DFT results

crystal; case; functional; remark; valence band maximum with respect to the top-surface vacuum level [eV]; CBM vs. vacuum (top surface) [eV]
4-layer stack of BN in Ab Bc Ca Ac stacking; registry given bottom first, anions in caps; rev-vdW-DF2; not checked against measurements; -5.759; -1.740